[r2SCAN+D3(BJ)] rhombohedral Sb2SSe2 (space group R3m, #160), two-dimensional crystal, 3-layer (remark: doubtful): EA = 5.71 eV
[BEEF-vdW] rhombohedral Hf4V3Fe3W2 (space group R-3m, #166): computed energy gap = 0.00 eV
[DFT-HSE06] MgAg2SnTe4 (space group I-42m): computed energy gap = 0.87 eV
[TASK] monoclinic RbAlSe2 (space group C2/c, #15): electron effective mass = 0.72 m_0
[r2SCAN0] Cd3HgBeSTe4 (space group Pm) (remark: doubtful: it includes the strain energy of another functional's geometry): E_mix (ref. Cd4BeSTe4 and Hg4BeSTe4, both R3m) = -4.372 meV atom⁻¹
[DFT-PBEsol] Li2SnS3 (space group C2/c), neutral Sn-on-S antisite (site 2 of 3), 24-atom cell, from the pure elements: defect formation enthalpy ΔHf = 1.95 eV
[AM05] LiBiZr2O6 (space group R3): computed largest spacing between adjacent energy levels near the Fermi level = 3.253 eV, computed HOMO-LUMO energy gap ΔEHL = 3.253 eV
[rVV10] monoclinic ZrBrCl (space group P21/m, #11) (remark: doubtful: the gap is so narrow that the bands may be inverted): electron effective mass = 0.59 m_0
[DFT-PBEsol] Fe4Co2PtNi9 (space group Pmmm): enthalpy of formation = -0.08 eV per atom
[DFT-PBEsol] V2Al2B (space group Amm2): computed energy gap = 0.00 eV
[r2SCAN+SOC] monoclinic Ti3W5 (space group C2/m, #12), point defect Ti(W)× (next to 4 Ti and 4 W), 24-atom supercell: average DOS within approximately ±0.4 eV of the Fermi level = 1.014 states/eV per atom
[DFT-r2SCAN] Ag2Al (space group C2/c), (100) surface, 14.2 Å film: average DOS within approximately ±0.2 eV of the Fermi level = 0.283 states/eV per atom
[PET-MAD-S 1.6 (machine-learned potential)] Hf5ZrC4N2 (space group P3m1), neutral C vacancy (site 3 of 4), 48-atom cell, from the pure elements: defect formation enthalpy ΔHf = 1.88 eV
[DFT-PBEsol] trigonal Ti5V3Al2N6 (space group P3m1, #156): bulk modulus B = 220 GPa
[DFT-HSE06] cubic MgScNi4 (space group F-43m, #216), point defect V(Sc)×, 24-site supercell, all Δμ = 0 relative to the elemental phases (remark: doubtful: it includes the strain energy of another functional's geometry): defect formation enthalpy ΔHf = 3.78 eV
[DFT-PBEsol] Ca3Ga2Ge4 (space group C2/m), (010) surface, 4.1 Å film: surface energy per unit area = 0.90 J/m²
[vdW-DF-cx] orthorhombic LaGaSe2 (space group Pmc21, #26), point defect V(La)×, 32-site supercell, all Δμ = 0 relative to the elemental phases (remark: doubtful: it includes the strain energy of another functional's geometry): defect formation enthalpy ΔHf = 6.06 eV
[MACE-MPA-0 (machine-learned potential)] Fe4Ga2SnGe (space group I4/mmm) (remark: doubtful: it relaxed to a cell whose proportions differ from the given one's by over 8%): volume per atom = 13.3 A^3/atom
[BLYP+D3] LiLa2O3H (space group Immm), (010) surface, 7.5 Å film (remark: doubtful: it includes the strain energy of another functional's geometry): surface energy per unit area = 1.50 J/m²
[r2SCAN+SOC] rhombohedral Sc4Pd2AuIn (space group R-3m, #166): average DOS within approximately ±0.2 eV of the Fermi level = 0.645 states/eV per atom
[DFT-HSE06] tetragonal BaRhIrSn2 (space group P4/nmm, #129), (100) slab, 6.9 Å thick film: electron work function = 3.52 eV
[SOGGA] orthorhombic Ru2PtAl3 (space group Cmmm, #65), point defect V(Al)× (14-fold site), 24-site supercell, all Δμ = 0 relative to the elemental phases (remark: doubtful: it includes the strain energy of another functional's geometry): defect formation enthalpy ΔHf = 4.79 eV
[DFT-HSE06] rhombohedral Pb4CdS3Se2 (space group R3m, #160): lattice constant a = 4.206 Å, cell length c = 51.50 Å, ρ_calc = 7.546 g/cm3, average nearest-neighbour interatomic distance = 2.938 Å, shortest nearest-neighbor distance = 2.806 Å
[DFT-PBEsol] In5AlPSb5 (space group P1), neutral In vacancy (site 5 of 5), 36-atom cell, from the pure elements (remark: doubtful): defect formation enthalpy ΔHf = 1.81 eV